Computed values

## D022 niobium trialuminide (No. 139), Nb 3d5/2 XPS peak
HSE06 hybrid DFT results
Fermi-level-referenced binding energy (BE): 201.58 eV

## Pd4Pt5Cu2 (No. 12), Pt 4f XPS peak, reference: platinum, in space group 225
r2SCAN meta-GGA results
Fermi-level-referenced binding energy (BE): 70.99 eV
core-level shift: -0.08 eV
ΔBE (initial-state contribution): -0.23 eV
final-state contribution to the core-level shift: 0.16 eV

## C49 zirconium disilicide, Si 2p3/2 XPS peak
HSE06 hybrid DFT results
Fermi-level-referenced binding energy (BE): 99.41 eV

## Li2Ta3N5 (No. 12), N 1s XPS peak, reference: TiN, in space group 225
r2SCAN meta-GGA results
Fermi-level-referenced binding energy (BE): 396.77 eV
core-level shift: -0.40 eV
ΔBE (initial-state contribution): -0.53 eV
final-state contribution to the core-level shift: 0.13 eV

## HfNiGe (No. 62), Ge 3d XPS peak, reference: germanium, in space group 227
r2SCAN meta-GGA results
Fermi-level-referenced binding energy (BE): 28.43 eV
core-level shift: -0.93 eV
ΔBE (initial-state contribution): -0.77 eV
final-state contribution to the core-level shift: -0.16 eV

## NbRh (P4/mmm), Rh 3d core level, reference: rhodium, in space group 225
r2SCAN meta-GGA results
Fermi-level-referenced binding energy (BE): 307.15 eV
core-level shift: -0.05 eV
ΔBE (initial-state contribution): -0.29 eV
final-state contribution to the core-level shift: 0.24 eV

## AuIn2 (Fm-3m), Au 4f core level, reference: gold, in space group 225
r2SCAN meta-GGA results
Fermi-level-referenced binding energy (BE): 85.23 eV
core-level shift: 1.23 eV
ΔBE (initial-state contribution): 1.09 eV
final-state contribution to the core-level shift: 0.15 eV

## BiTi8O7 (No. 65), Ti 2p XPS peak, reference: titanium, in space group 194
r2SCAN meta-GGA results
Fermi-level-referenced binding energy (BE): 454.66 eV
core-level shift: 0.86 eV
ΔBE (initial-state contribution): 0.98 eV
final-state contribution to the core-level shift: -0.12 eV